Calculated properties

decomposition of chemisorbed or physisorbed CH2CHCH2 to surface-bound CH2CHCH and H on Al/Co-terminated CoAl(110) | harmonic transition-state theory on optB88-vdW//rev-vdW-DF2 (remark: the same calculation in rev-vdW-DF2 missed its lab check on barriers) | lg(k_fwd/s⁻¹) at 200 °C 7.0 | lg(k_fwd/s⁻¹) at 300 °C 8.0 | lg(k_fwd/s⁻¹) at 400 °C 8.7 | log10 of the backward rate constant in site⁻¹ s⁻¹ at 300 °C and unit coverages 7.0
the reaction CHCHCHCHCH* + O* → CHCHCHCHC* + OH* on Co(0001) | harmonic transition-state theory on optB88-vdW//rev-vdW-DF2 (remark: the same calculation in rev-vdW-DF2 missed its lab check on barriers) | log10(k_f/s⁻¹) at 200 °C, per site at unit coverages 2.3 | log10(k_f/s⁻¹) at 300 °C, per site at unit coverages 4.2 | log10(k_f/s⁻¹) at 400 °C, per site at unit coverages 5.6 | log10 of the backward rate constant in site⁻¹ s⁻¹ at 300 °C and unit coverages 4.8
elementary step SiClF* → SiCl* + F* on the Si termination of C54-TiSi2(111) at 17.6 nm⁻² Si precoverage, A = 1.36 nm² | harmonic transition-state theory on rev-vdW-DF2 (remark: this method missed its lab check on clean surfaces' barriers; the surface itself rearranges; the layer rearranges into a lower form than its reference; the layer has a lower arrangement that the search missed; the search may have missed a lower arrangement of the layer) | lg(k_fwd/s⁻¹) at 200 °C 1.8 | lg(k_fwd/s⁻¹) at 300 °C 3.7 | lg(k_fwd/s⁻¹) at 400 °C 5.1
the reaction Ti(HI)N* → TiN* + HI* on N/Ti-terminated TiN(100) | harmonic transition-state theory on rev-vdW-DF2 (remark: this method missed its lab check on barriers) | lg(k_fwd/s⁻¹) at 200 °C 8.8 | lg(k_fwd/s⁻¹) at 300 °C 9.6 | lg(k_fwd/s⁻¹) at 400 °C 10.1 | log10 of the backward rate constant in site⁻¹ s⁻¹ at 300 °C and unit coverages 12.9
the reaction Ir(C2H4)(Cp)* → Ir(Cp)* + C2H4* on Ir(211) | harmonic transition-state theory on optB88-vdW//rev-vdW-DF2 (remark: the same calculation in rev-vdW-DF2 missed its lab check on barriers) | lg(k_fwd/s⁻¹) at 200 °C 10.9 | lg(k_fwd/s⁻¹) at 300 °C 11.4 | lg(k_fwd/s⁻¹) at 400 °C 11.7 | log10 of the backward rate constant in site⁻¹ s⁻¹ at 300 °C and unit coverages 2.3
CH3NH2* → CH2NH2* + H* on Ru(0001) | harmonic transition-state theory on r2SCAN+rVV10//rev-vdW-DF2 (remark: the same calculation in rev-vdW-DF2 missed its lab check on barriers) | lg(k_fwd/s⁻¹) at 200 °C 6.4 | lg(k_fwd/s⁻¹) at 300 °C 7.4 | lg(k_fwd/s⁻¹) at 400 °C 8.2 | log10 of the backward rate constant in site⁻¹ s⁻¹ at 300 °C and unit coverages 4.4 | log10 of the reactive sticking coefficient at 300 °C 0.0
RhCl(PF3)* → RhCl* + PF3* on Rh(211) | harmonic transition-state theory on r2SCAN+rVV10//rev-vdW-DF2 (remark: the same calculation in rev-vdW-DF2 missed its lab check on barriers; the slab's lower magnetic state isn't used) | lg(k_fwd/s⁻¹) at 200 °C 10.5 | lg(k_fwd/s⁻¹) at 300 °C 10.8 | lg(k_fwd/s⁻¹) at 400 °C 11.0 | log10 of the backward rate constant in site⁻¹ s⁻¹ at 300 °C and unit coverages 8.8
dissociation of adsorbed CH3N into CH2N* and H* on Si-terminated Mo5Si3(110) | harmonic transition-state theory on optB88-vdW//rev-vdW-DF2 (remark: the same calculation in rev-vdW-DF2 missed its lab check on barriers) | lg(k_fwd/s⁻¹) at 200 °C 1.8 | lg(k_fwd/s⁻¹) at 300 °C 3.7 | lg(k_fwd/s⁻¹) at 400 °C 5.0 | log10 of the backward rate constant in site⁻¹ s⁻¹ at 300 °C and unit coverages 5.9
surface reaction HN(CH3)2* → CH3NHCH2* + H* on the Si-terminated MnP-type RhSi(011) surface (axes b < a < c) | harmonic transition-state theory on r2SCAN+rVV10//rev-vdW-DF2 (remark: the same calculation in rev-vdW-DF2 missed its lab check on barriers) | lg(k_fwd/s⁻¹) at 200 °C -2.2 | lg(k_fwd/s⁻¹) at 300 °C 0.4 | lg(k_fwd/s⁻¹) at 400 °C 2.1 | log10 of the backward rate constant in site⁻¹ s⁻¹ at 300 °C and unit coverages 5.0 | log10 of the reactive sticking coefficient at 300 °C -1.7
C–C bond cleavage in star-shaped C4* to give CCC* + C* on the Mo(321) surface, star-C4: three bare carbon atoms around a fourth | harmonic transition-state theory on optB88-vdW//rev-vdW-DF2 (remark: the same calculation in rev-vdW-DF2 missed its lab check on barriers) | lg(k_fwd/s⁻¹) at 200 °C 10.6 | lg(k_fwd/s⁻¹) at 300 °C 11.1 | lg(k_fwd/s⁻¹) at 400 °C 11.4 | log10 of the backward rate constant in site⁻¹ s⁻¹ at 300 °C and unit coverages -0.2
dissociation of adsorbed N(CH3)2 into CH3NCH2* and H* on Si-terminated NbSi2(10-12) | harmonic transition-state theory on RPBE//rev-vdW-DF2 | lg(k_fwd/s⁻¹) at 200 °C -1.1 | lg(k_fwd/s⁻¹) at 300 °C 1.4 | lg(k_fwd/s⁻¹) at 400 °C 3.1 | log10 of the backward rate constant in site⁻¹ s⁻¹ at 300 °C and unit coverages 3.9
*Al(CH3)3F → *Al(CH3)2F + *CH3 on the Al-terminated (100) facet of RuAl | harmonic transition-state theory on r2SCAN+rVV10//rev-vdW-DF2 (remark: the same calculation in rev-vdW-DF2 missed its lab check on barriers; the saddle has no imaginary mode on a rigid slab) | lg(k_fwd/s⁻¹) at 200 °C 10.8 | lg(k_fwd/s⁻¹) at 300 °C 11.1 | lg(k_fwd/s⁻¹) at 400 °C 11.3 | log10 of the backward rate constant in site⁻¹ s⁻¹ at 300 °C and unit coverages 9.5
dissociation of adsorbed CH3 into CH2* and H* on Si-terminated NiSi2(111) | harmonic transition-state theory on optB88-vdW//rev-vdW-DF2 (remark: the same calculation in rev-vdW-DF2 missed its lab check on barriers) | lg(k_fwd/s⁻¹) at 200 °C -6.6 | lg(k_fwd/s⁻¹) at 300 °C -3.3 | lg(k_fwd/s⁻¹) at 400 °C -1.0 | log10 of the backward rate constant in site⁻¹ s⁻¹ at 300 °C and unit coverages 5.3
*CH2C(O)CHCC → *CCCHCO + *CH2 on the Si-terminated (111) facet of CoSi2 | harmonic transition-state theory on RPBE//rev-vdW-DF2 | lg(k_fwd/s⁻¹) at 200 °C 0.5 | lg(k_fwd/s⁻¹) at 300 °C 2.8 | lg(k_fwd/s⁻¹) at 400 °C 4.4 | log10 of the backward rate constant in site⁻¹ s⁻¹ at 300 °C and unit coverages 6.5
Ta(NH2)Br* → Ta(HBr)(NH)* on the N-terminated ε-TaN(10-11) surface | harmonic transition-state theory on RPBE//rev-vdW-DF2 (remark: only an estimate, as no saddle converged) | lg(k_fwd/s⁻¹) at 200 °C -13.0 | lg(k_fwd/s⁻¹) at 300 °C -8.3 | lg(k_fwd/s⁻¹) at 400 °C -4.9 | lg(k_rev/s⁻¹) at 300 °C 8.8
Al(N(CH3)2)3* + ScCl3* → Al(N(CH3)2)3Cl* + ScCl2* on the Al/Sc-terminated Al3Sc(111) surface | harmonic transition-state theory on RPBE//rev-vdW-DF2 | log10(k_f/s⁻¹) at 200 °C, per site at unit coverages -2.8 | log10(k_f/s⁻¹) at 300 °C, per site at unit coverages -0.2 | log10(k_f/s⁻¹) at 400 °C, per site at unit coverages 1.6 | log10 of the backward rate constant in site⁻¹ s⁻¹ at 300 °C and unit coverages 11.4
the reaction HBr* → Br* + H* on Si-terminated TiSi(210) (axes b < c < a) | harmonic transition-state theory on r2SCAN+rVV10//rev-vdW-DF2 (remark: the same calculation in rev-vdW-DF2 missed its lab check on barriers; the saddle is mainly another motion than the bond's breaking) | lg(k_fwd/s⁻¹) at 200 °C 12.8 | lg(k_fwd/s⁻¹) at 300 °C 12.8 | lg(k_fwd/s⁻¹) at 400 °C 12.9 | log10 of the backward rate constant in site⁻¹ s⁻¹ at 300 °C and unit coverages 1.9 | log10 of the reactive sticking coefficient at 300 °C 0.0
surface reaction TiI4(ads) + AlH3(ads) → AlH3I(ads) + TiI3(ads) on Al-terminated Al3Ti(110) | harmonic transition-state theory on optB88-vdW//rev-vdW-DF2 (remark: the same calculation in rev-vdW-DF2 missed its lab check on barriers; no saddle was found on the path) | log10(k_f/s⁻¹) at 200 °C, per site at unit coverages 7.8 | log10(k_f/s⁻¹) at 300 °C, per site at unit coverages 8.9 | log10(k_f/s⁻¹) at 400 °C, per site at unit coverages 9.7 | log10 of the backward rate constant in site⁻¹ s⁻¹ at 300 °C and unit coverages 7.9
the reaction Mo(NH3)(Cp)* → Mo(Cp)* + NH3* on Mo/N-terminated β-Mo2N(001) | harmonic transition-state theory on optB88-vdW//rev-vdW-DF2 (remark: the same calculation in rev-vdW-DF2 missed its lab check on barriers) | lg(k_fwd/s⁻¹) at 200 °C 12.5 | lg(k_fwd/s⁻¹) at 300 °C 12.7 | lg(k_fwd/s⁻¹) at 400 °C 12.8
CH3NCH2O* → CH3NCH2* + O* on Cu(111) | harmonic transition-state theory on r2SCAN+rVV10//rev-vdW-DF2 (remark: the same calculation in rev-vdW-DF2 missed its lab check on barriers) | lg(k_fwd/s⁻¹) at 200 °C 6.7 | lg(k_fwd/s⁻¹) at 300 °C 7.9 | lg(k_fwd/s⁻¹) at 400 °C 8.8 | log10 of the backward rate constant in site⁻¹ s⁻¹ at 300 °C and unit coverages 8.6
HCO(ads) → CO(ads) + H(ads) on hexagonal MoSi2(10-11) (Si termination) | harmonic transition-state theory on optB88-vdW//rev-vdW-DF2 (remark: the same calculation in rev-vdW-DF2 missed its lab check on barriers; the saddle has no imaginary mode on a rigid slab; a much lower path may exist; the saddle is mainly another motion than the bond's breaking) | lg(k_fwd/s⁻¹) at 200 °C 0.4 | lg(k_fwd/s⁻¹) at 300 °C 2.7 | lg(k_fwd/s⁻¹) at 400 °C 4.4 | log10 of the backward rate constant in site⁻¹ s⁻¹ at 300 °C and unit coverages 0.6
decomposition of adsorbed Ir(CH3CH(CH2)CH3)F5 to adsorbed IrF5 and CH3CH(CH2)CH3 species on the Al/Ir-terminated (110) surface of IrAl | harmonic transition-state theory on rev-vdW-DF2 (remark: this method missed its lab check on barriers; a bond is so stretched that an adsorbate may be little more than its pieces; the barrier may be far too high, as the path may not begin at the reactant's lowest pose; only an estimate, as no saddle converged) | lg(k_fwd/s⁻¹) at 200 °C 7.0 | lg(k_fwd/s⁻¹) at 300 °C 7.9 | lg(k_fwd/s⁻¹) at 400 °C 8.6
surface reaction HCHO* → CH2* + O* on the Si-terminated IrSi(011) surface (axes b < a < c) | harmonic transition-state theory on rev-vdW-DF2 (remark: this method missed its lab check on barriers) | lg(k_fwd/s⁻¹) at 200 °C 1.1 | lg(k_fwd/s⁻¹) at 300 °C 3.2 | lg(k_fwd/s⁻¹) at 400 °C 4.8 | log10 of the backward rate constant in site⁻¹ s⁻¹ at 300 °C and unit coverages 6.3 | log10 of the reactive sticking coefficient at 300 °C 0.0
decomposition of chemisorbed or physisorbed CNH to surface-bound CN and H on Al/Rh-terminated RhAl(110) | harmonic transition-state theory on r2SCAN+rVV10//rev-vdW-DF2 (remark: the same calculation in rev-vdW-DF2 missed its lab check on barriers) | lg(k_fwd/s⁻¹) at 200 °C 3.7 | lg(k_fwd/s⁻¹) at 300 °C 5.3 | lg(k_fwd/s⁻¹) at 400 °C 6.3 | log10 of the backward rate constant in site⁻¹ s⁻¹ at 300 °C and unit coverages 3.3